C_i near the SiO2/4H-SiC interface, polar (0001) and (000-1) faces, 0.7 Å into the 4H-SiC from interface 2, the C face, (000-1), of 4H-SiC against SiO2, bonded to 1 C + 3 Si at charge +2, bonded to 1 C + 1 H + 2 Si at charge -2
functional: hybrid DFT (HSE06)
remark: one site in one model; the defect moves or rebonds away from this site; its depth differs with its charge; this method missed its lab check
isotropic C-13 hyperfine coupling of the atom with the most spin (charge state -1): 79.7 MHz